Calculated properties

[HSE06] diamond-cubic germanium, Crᵢ, at the measured lattice, charge +1, spin 5/2, about Td symmetry, nucleus: Ge with 4 Ge at 2.43 to 2.51 Å and 1 Cr at 2.58 Å, 2.58 Å from the atom with the most spin, mean of 4 alike (remark: the isotropic part lacks core polarization): isotropic component of the germanium-73 hyperfine tensor = 3.16 MHz, ⁷³Ge dipolar hyperfine constant T (A∥ = a_iso + 2T) = 0.32 MHz
[r2SCAN] amorphous In-Ga-Zn oxide (In:Ga:Zn = 1:4:1), O atom (bonded to 1 In and 2 Zn; 3.63 Å from the defect) at an O vacancy holding two H (charge +2; as one H on metal and a hydroxyl; the missing O was bonded to 1 In, 1 Ga and 1 Zn; nearest metals Ga at 2.1 Å, Zn at 2.2 Å, In at 2.7 Å, Ga at 2.8 Å and Zn at 3.1 Å) (remark: not checked against measurements; a learned potential made the glass; without the cell's charged background, about 0.2 eV higher per unit of positive charge; with the core hole its sign may differ): initial-state O 1s core-level shift (CLS) from the mean O binding energy in the defect-free film = -0.20 eV, ΔEB(O 1s, initial state) with respect to the same site in the defect-free cell = 0.29 eV
[RPBE ΔSCF on r²SCAN+rVV10 geometries] Ru(0001) with 1 ML of H in fcc sites, C atom (in C8H21HfO4; bonded to 2 H, O and C; C-O 1.45 Å, C-C 1.51 Å) of reacted Hf(OEt)4 (turned into C8H21HfO4 (with H from the slab, on Ru)), coverage 0.63 per nm² (remark: its lab check passed, but had no case like this; other products may be lower): C 1s binding energy (referenced to the Fermi level, calibrated to one measured line) = 286.49 eV
[rev-vdW-DF2] β-Si3N4(0001) with 6.0 OH and 6.0 NH per nm², band of the O-H stretch of hydrogen-bonded OH bonded to Si (one mode per cell) at the reacting site after the step O-H* + SiMe3(NMe2) → O-SiMe3* + HNMe2, 1.5 nm² cell (remark: such values missed their lab check in r2SCAN+rVV10; the product may have lower forms): ω_harm = 3345 cm-1
[PBEsol] Nb_6 on clean Ti-terminated TiN(111), lowest flat-lying form (remark: the slab's magnetism may be an artefact): d_min(Nb-Nb) in the cluster = 2.37 Å, nearest-neighbor distance to a surface Ti atom = 2.53 Å, cluster charge by Bader (QTAIM) partitioning = -2.19 e, net spin magnetization of the cluster by Hirshfeld partitioning = 0.0 Bohr magnetons, energy to detach the cluster from the support with its shape held frozen (positive if bound) = 18.95 eV
[PBE0-D3(BJ)//ωB97X-D3(BJ)] intermediate in the gas-phase ligand metathesis AlF₃ + Ga(CH₃)₃ → Al(CH₃)F₂ + Ga(CH₃)₂F, singlet, with both the old and the new bonds (remark: not checked against measurements): ΔH(298 K) relative to separated reactants = -118.5 kJ mol⁻¹
[r2SCAN] Al₇BN₈ (Cm), C_N, an ordered alloy, on the 2a site with 1 B + 3 Al neighbours at a mean 1.83 Å: carbon Bader net charge at a total defect charge of +5 = 0.63 e
[ωB97M-V/C-PCM//B3LYP-D4] acid hydrolysis reaction of Si(OH)₃-OGa(OH)₂(H₂O) with H₃O⁺ (aqueous Si–O cleavage, Ga silicate cluster model), 3 further explicit waters, etchant at 1 mol/L, associative path (remark: this method missed its lab check; includes the metal's uptake of water; the metal may hold too few waters; forms with a further bridge, which can be much lower, were left out): ΔG of the second intermediate vs. separated reactants (adduct, 25 °C) = 16.1 kJ mol⁻¹, ΔG(TS3, Si–O cleavage) vs. separated reactants at 25 °C = 29.7 kJ mol⁻¹, Gibbs free energy of the product complex relative to the separated reactants at 25 °C = 1.3 kJ mol⁻¹
[transition-state theory on rev-vdW-DF2//r²SCAN+rVV10] AlSb(110) clean surface, reaction AsH2C(CH3)3(g) → AsHC(CH3)3* + H* (dissociative adsorption; AsHC(CH3)3 goes to the Al atom and H to the Sb atom) at two bonded surface atoms (bare Al and bare Sb), 1.61 nm² cell (remark: r2SCAN+rVV10 missed its lab check on barriers): log10[k(400 °C)/s⁻¹], starting from the adsorbed state = 4.7, log10[k(550 °C)/s⁻¹], starting from the adsorbed state = 6.2, log10[k(700 °C)/s⁻¹], starting from the adsorbed state = 7.3
[DD-PBE0 on HSE06 geometries] 4H-silicon carbide (P6₃mc), Mo_Si, 4H polytype, charge -1, spin 3/2, on the quasi-cubic site of Si, about Cs symmetry, nucleus: Si with 4 C at 1.84 to 1.90 Å, 3.09 Å from the atom with the most spin, mean of 2 alike: spin density integrated over the atom's Voronoi cell = 0.063 electrons
[r²SCAN with HSE06 band edges] LiNbO3-type lithium tantalate, tantalum-site vanadium (remark: this method missed its lab check on levels): ZPL for capture of a valence-band hole (initial charge state -1) = 3.32 eV, reorganization energy for hole capture by the q = -1 defect = 1.07 eV, mean phonon energy of the q → q + 1 hole-capture transition with q = -1 = 76 meV, lower bound on the Huang–Rhys factor S for hole capture in charge state -1 = 14.0, classical hole capture barrier from the configuration coordinate diagram (initial charge -1) = 1.18 eV, emission FWHM at 300 K for hole capture in charge state -1 = 0.71 eV
[harmonic transition-state theory on r²SCAN+rVV10//rev-vdW-DF2] reaction Ni(CH₂CHCH₂)₂* → Ni(CH₂CHCH₂)* + CH₂CHCH₂* on Si-terminated NiSi₂(111) whose surface already holds 5.2 CH₃ per nm², 1.15 nm² cell (remark: the same calculation in rev-vdW-DF2 missed its lab check on clean surfaces' barriers; the barrier may be too high, as the path starts above the reactants' lowest state; the saddle has no imaginary mode on a rigid slab; may be too fast, as any rise to the separated fragments isn't counted): log10 k_fwd (s⁻¹) at 200 °C = 8.5, log10 k_fwd (s⁻¹) at 300 °C = 9.3, log10 k_fwd (s⁻¹) at 400 °C = 9.9, log10 of the unblocked reaction probability per gas-surface encounter at 300 °C (no blocking by the layer) = 0.0
[PBE0-D3(BJ)//ωB97X-D3(BJ)] gas-phase dissociation MnCp(CO)(NCMe) → MnCp(CO) + MeCN, NCMe: acetonitrile (remark: not checked against measurements; a ground state's spin is unsure): energy required to break the bond at T = 0 K = 0.55 eV
[LAK on r²SCAN geometries] AlN (space group P6_3mc) doped with 6.7×10²⁰ cm⁻³ of Se replacing 1.39% of the N atoms, periodic array of neutral dopants, at the undoped r2SCAN lattice, site symmetry m, no spin-orbit coupling (remark: not checked against measurements): VBM energy of the doped crystal relative to the pristine VBM, after alignment at the host cores = 0.023 eV, spectral weight PKm(k) of the valence band edge state = 79 %, projection of the VBM state onto Se = 6.7 %, Ev(minority spin) − Ev(majority spin) = 0.009 eV, doping-induced conduction band edge shift (aligned at the host cores) = 0.012 eV, spectral weight retained by the conduction band edge = 86 %
[PBEsol on HSE06 geometries] zinc-blende Si₀.₅Ge₀.₅, Mnᵢ, an ordered alloy, charge 0, spin 3/2, about C3v symmetry, nucleus: Mn with 4 Si at 2.43 to 2.53 Å and 6 Ge at 2.77 to 2.86 Å, part of the defect and with the most spin (remark: transition-metal guests' couplings missed their lab check; the ground state is unsure; the orbital term is left out, and may be large): ⁵⁵Mn isotropic hyperfine coupling constant = -99.4 MHz, axial hyperfine constant b(⁵⁵Mn) (A∥ = A_iso + 2b) = 11.7 MHz
[transition-state theory on r²SCAN+rVV10] one adsorbed Au atom on a (100)-oriented Cu substrate compressed by 3% along both in-plane directions (remark: not checked against measurements): hop frequency per pathway in the easiest direction at 25 °C = 1300 s⁻¹, hop frequency per pathway in the easiest direction at 100 °C = 92000 s⁻¹, hop frequency per pathway in the easiest direction at 250 °C = 1.2e+07 s⁻¹, hop frequency per pathway in the easiest direction at 400 °C = 1.7e+08 s⁻¹
[HSE06] baddeleyite (zirconia), Sc_Zr, charge +1, spin 1, about C1 symmetry, nucleus: O with 1 Sc at 2.16 Å and 2 Zr at 2.19 to 2.26 Å, with the most spin (remark: a lower, rearranged state exists): ¹⁷O A_iso = -22.1 MHz, uniaxial hyperfine constant b of the oxygen-17 nucleus (A∥ = a + 2b) = -61.8 MHz, oxygen-17 quadrupole coupling constant (QCC) = -14.8 MHz, η_EFG = 0.10, spin density integrated over the atom's Voronoi cell = 0.840 electrons, atomic s spin population ρs (PAW sphere) = 0.012 electrons
[harmonic transition-state theory on r²SCAN+rVV10//rev-vdW-DF2] reaction Al(CH3CH(CH2)CH3)(MeCp)* → Al(MeCp)* + CH3CH(CH2)CH3* on Al-terminated D023-ZrAl3(110) (remark: the same calculation in rev-vdW-DF2 missed its lab check on barriers; the saddle has no imaginary mode on a rigid slab): log10 k_fwd (s⁻¹) at 200 °C = 10.7, log10 k_fwd (s⁻¹) at 300 °C = 11.0, log10 k_fwd (s⁻¹) at 400 °C = 11.1, log10 of the reverse rate constant in s⁻¹ at 300 °C, per site at unit coverages = 8.8
[HSE06] disilicon dinitride oxide (Si₂N₂O) (Cmc2₁), Al_Si–N_O center, in its lowest form at each charge (remark: the pair may not be bound; not checked against measurements): relaxation volume in charge state -2 with the Fermi level at the valence band maximum = 11.4 Å3, relaxation volume at charge -2, Fermi level at the bottom of the conduction band = -7.2 Å3, strain derivative of the defect formation energy, dE_f/dε, for biaxial tension in the (001) plane, q = -2, EF at the VBM = -209 meV/%, dE_f/dε (uniaxial stress ∥ [100], tensile ε > 0, q = -2, EF = E_VBM) = -146 meV/%
[PBEsol] a-SiO₂ surface at a coverage of 4.1 OH/nm², band of the rock of CH3 bonded to N (one mode per cell) at the reacting site after the step O-H* + (O)2Hf(NEtMe)2* → (O)3Hf(NEtMe)* + HNEtMe (earlier: Hf(NEtMe)4 binds at O-H and loses NEtMe as HNEtMe, then the grafted group loses NEtMe as HNEtMe to another O-H), 1.5 nm² cell (remark: such values missed their lab check in r2SCAN+rVV10; one small patch, and a learned potential made the glass; the product may have lower forms): ω_harm = 1082 cm-1
[optB88-vdW//rev-vdW-DF2] surface decomposition of Al(C₂H₅)Cl₂* to Al(C₂H₅)Cl* + Cl* on the Al termination of Ni₂Al₃(10-11) (remark: the same calculation in rev-vdW-DF2 missed its lab check): forward barrier Ea,fwd, referenced to the adsorbed reactant = 0.37 eV, ETS − E(gas-phase reactant) = -2.14 eV
[RPBE] Al diffusion along the coincidence interface of Ru(0001) with N-terminated TiN(111), matched at 16:13 surface cells, rotated by 13.9°, TiN strained by 0.3% and 0.3% (remark: the same calculation in r2SCAN missed its lab check; an idealized interface): Q ∥ [2-1-10] (incl. any defect formation) = 2.83 eV, Q ∥ [01-10] (incl. any defect formation) = 2.83 eV, activation energy in the easiest direction minus the bulk value = -1.60 eV, minimum Qgb plus segregation energy, relative to lattice diffusion = -2.43 eV
[RPBE on r²SCAN geometries] hafnium (Hf) (P6₃/mmc), interstitial rhodium (Rhᵢ) diffusion (remark: not checked against measurements; activation energies built on it missed their lab check): energy barrier for migration parallel to [010] = 0.17 eV, in-plane migration barrier, (001) plane = 0.17 eV, 3D migration barrier = 0.24 eV
[r2SCAN] molybdenum disilicide (MoSi₂) (I4/mmm), calcium diffusion via vacancies, on Si's site, paired with a vacancy of Si: QB(Ca, TS) from Bader charge analysis = 1.08 e, μ(Ca) at the transition state = 0 Bohr magnetons, transition-state relaxation volume = 10.1 Å3, nearest calcium-molybdenum distance at the transition state = 2.53 Å, nearest calcium-silicon distance at the transition state = 2.68 Å